Computed values

Within DFT (r2SCAN), a dilute Cu solute in Fe4ZrP2 [P4_2/mnm] (remark: it replaces Fe; with a chemical potential of -0.03 eV for the replaced atom) is found to have a dissolution energy from the elemental solute of 0.39 eV.
A H(i) center in yttrium thiophosphate (YPS4) [I4_1/acd] (growth conditions most conducive to defect formation) was studied in r²SCAN with HSE06 band edges, where its formation energy ΔEf with the Fermi level at the center of the bandgap equals 1.26 eV.
a ScYO2S(100) slab [P4mm] (terminated by half a layer of ScOS, with YO beneath, from the bulk band edges) was studied in DFT (r2SCAN), where its electron affinity equals 2.1 eV.
a Cu4BaAs2(10-14) slab [R-3m] (Cu-terminated, with Cu and As beneath) was studied in DFT (r2SCAN), where its azimuthally averaged tensile surface stress equals 0.4 N/m.
a Nb13LiO33(100) slab [C2/m] (terminated by half a layer of O, with Nb, O, half a layer of O, NbO, O, half a layer of O and NbO2 beneath, from the bulk band edges) was studied in DFT (r2SCAN), where its ionization potential equals 6.3 eV.
A random alloy of Pt0.857W0.143Se2 [P-3m1] was studied in r²SCAN+rVV10, where its average volume per atom equals 22 Å3/atom.
An Al(Si) center in GaAgSiSe4 [I-4] (growth conditions most conducive to defect formation) was studied in r²SCAN+rVV10 with HSE06 band edges (remark: further charges may be stable), where its formation energy ΔEf with the Fermi level at the center of the bandgap equals -0.14 eV.
Within r²SCAN+U, a NiSb2F8(11-1) slab [C2/c] (terminated by half a layer of F, with Sb beneath) is found to have a m_loc of the uppermost Ni sites of 1.74 Bohr magnetons.
Within DFT (r2SCAN), the (101) surface of SrNiSn3 [I4mm] (ending in half a plane of Sr over Sn and Sn) is found to have a work function of 3.0 eV.
F on O's site in CdGaON [Pca21] (in equilibrium with the phases into which the crystal would decompose) was studied in r²SCAN with HSE06 band edges, where its formation energy ΔEf with the Fermi level at the center of the bandgap equals -0.45 eV.
F on O's site next to P on Si's site in ZrSiO4 [I41/amd] was studied in DFT (r2SCAN), where its binding energy Eb (F(O)⁺¹ + P(Si)⁺¹ → (F(O)–P(Si))⁺², isolated defects minus complex) equals -1.17 eV.
an InPt5Si(100) slab [P4/mmm] (Pt3Si-terminated, with Pt2In beneath) was studied in DFT (r2SCAN), where its work function equals 5.4 eV.